Calculated properties

The reaction NH2* + OctPO3H2 → C8H18O3P* + NH3 (OctPO3H2 = octylphosphonic acid) on amorphous Si3N4 surface with 4.3 NH2 nm⁻² and 4.3 NH nm⁻² (A = 2.33 nm², P = 10 Pa) was studied in transition-state theory on HSE06-D3(BJ)//r2SCAN+rVV10 (remark: r2SCAN+rVV10 missed its lab check on sticking probabilities; its edge-sharing tetrahedra may be unusually reactive; one patch of a glass that a learned potential made; other bonds change too; the slab has a lower form; with estimated vibrations), where its log10(k_−1/s⁻¹) for the reverse step at 250 °C equals 3.9. The reaction [C4H9S]* + HfCl4 → Cl* + [C4H9S]HfCl3* at a full inhibitor layer of butanethiol (bound by BuSH → C4H9S* + H*; 4.4 per nm²) on adsorbate-free (010) face of NiSi (Miller indices referred to the Pnma cell with b shortest) (A = 1.13 nm², P = 10 Pa) was studied in transition-state theory on optB88-vdW//r2SCAN+rVV10 (remark: not checked against measurements; other bonds change too; the slab has a lower form; with estimated vibrations), where its log10(k_−1/s⁻¹) for the reverse step at 250 °C equals 5.1. The reaction Hf(NMe2)4 → C8H23HfN4* + H* (by C-H scission; Hf(NMe2)4 = tetrakis(dimethylamido)hafnium) at a full inhibitor layer of butanethiol (bound by BuSH → C4H9S* + ½ H2; 6.1 per nm²), less one molecule per cell, on clean copper (111) surface (A = 1.48 nm², P = 10 Pa) was studied in transition-state theory on r2SCAN+rVV10 (remark: not checked against measurements; a higher saddle may lie on the way; a product has no bond to the surface, and might desorb; with estimated vibrations), where its log10(k_−1/s⁻¹) for the reverse step at 250 °C equals -4.8. Within transition-state theory on optB88-vdW//r2SCAN+rVV10, the reaction PC4H11O3* + PC4H10O3* → P2C8H19O5* + H2O* at a full inhibitor layer of butylphosphonic acid (bound by BuPO3H2 → PC4H10O3* + ½ H2; 5.7 per nm²) on clean ruthenium (0001) surface (1.57 nm² supercell) (remark: r2SCAN+rVV10 missed its lab check on layers' densities and losses; a lower path may exist; other bonds change too; the products may lie far above their lowest places) is found to have a log10(k_−1/s⁻¹) for the reverse step at 250 °C of 8.5. Within transition-state theory on optB88-vdW//r2SCAN+rVV10, the reaction O-H* + Hf(NMe2)4 → O-Hf(NMe2)3* + HNMe2 (Hf(NMe2)4 = tetrakis(dimethylamido)hafnium) at a full inhibitor layer of acetic acid (bound by AcOH + OH* → C2H3O2* + H2O; 3.9 per nm²), less one molecule per cell, on amorphous Ta2O5 with 4.7 OH per nm² (1.27 nm² cell, gas at 10 Pa) (remark: not checked against measurements; from a constrained structure, not a true saddle; one patch of a glass that a learned potential made; the slab has a lower form; with estimated vibrations) is found to have a log10(k_−1/s⁻¹) for the reverse step at 250 °C of 6.0 and a log10 of the reaction probability at 250 °C of 0.0. Within transition-state theory on optB88-vdW//r2SCAN+rVV10, the reaction WF6 → WF5* + F* at a full inhibitor layer of aniline (bound by aniline → C6H6N* + ½ H2; 4.5 per nm²) on bare (100) face of TiN (A = 1.78 nm², P = 10 Pa) (remark: not checked against measurements; from a constrained structure, not a true saddle; other bonds change too; the top may be a constrained point on the way into the layer; with estimated vibrations) is found to have a log10(k_−1/s⁻¹) for the reverse step at 400 °C of -4.6. The reaction Mo(CO)6 → Mo(CO)5* + CO* on clean molybdenum (110) surface (A = 1.12 nm², P = 10 Pa) was studied in transition-state theory on optB88-vdW//r2SCAN+rVV10 (remark: r2SCAN+rVV10 missed its lab check on sticking probabilities; a higher saddle may lie on the way), where its log10(k_−1/s⁻¹) for the reverse step at 250 °C equals 5.0 and its log10 of the reaction probability at 250 °C equals 0.0. The reaction O-H* + RuO4 → O-RuO3(OH)* on non-crystalline HfO2 with 6.7 surface OH groups per square nanometer (A = 1.19 nm², P = 10 Pa) was studied in transition-state theory on HSE06-D3(BJ)//r2SCAN+rVV10 (remark: r2SCAN+rVV10 missed its lab check on sticking probabilities; one patch of a glass that a learned potential made), where its log10(k_−1/s⁻¹) for the reverse step at 250 °C equals 9.8. The reaction WCl5 → WCl4* + Cl* at a full inhibitor layer of bis(dimethylamino)dimethylsilane (bound by SiMe2(NMe2)2 → SiC4H12N* + C2H6N*; 1.3 per nm²) on bare W(110) (1.48 nm² cell, gas at 10 Pa) was studied in transition-state theory on r2SCAN+rVV10 (remark: not checked against measurements; from a constrained structure, not a true saddle; the rate leaves out the wait in a deeper state, so may be far too fast; the top may be a constrained point on the way into the layer; with estimated vibrations), where its log10(k_−1/s⁻¹) for the reverse step at 400 °C equals -4.8 and its log10 of the reaction probability at 400 °C equals 0.0. The reaction N-H* + MoF6 → N-MoF5* + HF on AlN(0001) fully covered by NH2 and NH3 in a 3:1 ratio, one per top Al site (A = 1.00 nm², P = 10 Pa) was studied in transition-state theory on rev-vdW-DF2//r2SCAN+rVV10 (remark: this method missed its lab check on sticking probabilities; a lower path may exist; a proton moves first, over the path's highest saddle; other bonds change too; the polar slab has an unscreened field), where its log10(k_−1/s⁻¹) for the reverse step at 250 °C equals 4.6 and its log10 of the reaction probability at 250 °C equals -7.5. Within transition-state theory on r2SCAN+rVV10, the reaction Ru(tmm)(CO)3 → Ru(tmm)(CO)2* + CO* (Ru(tmm)(CO)3 = tricarbonyl(trimethylenemethane)ruthenium) at a full inhibitor layer of 3-hexyne (bound by hexyne → C6H9* + H*; 2.6 per nm²), less one molecule per cell, on bare C54-phase TiSi2(001) (A = 1.57 nm², P = 10 Pa) (remark: not checked against measurements; other bonds change too; the slab has a lower form; with estimated vibrations) is found to have a log10(k_−1/s⁻¹) for the reverse step at 250 °C of 9.2. The reaction [C4H9S]* + MoCl5 → Cl* + [C4H9S]MoCl4 at a full inhibitor layer of butanethiol (bound by BuSH + OH* → C4H9S* + H2O; 4.1 per nm²) on amorphous WO3 with 4.1 OH per nm² (a model of tungsten's native oxide) (1.46 nm² cell, gas at 10 Pa) was studied in transition-state theory on HSE06-D3(BJ)//r2SCAN+rVV10 (remark: not checked against measurements; a lower path may exist; a structure isn't fully relaxed; an unconfirmed saddle; one patch of a glass that a learned potential made; other bonds change too; with estimated vibrations), where its log10(k_−1/s⁻¹) for the reverse step at 400 °C equals 8.0.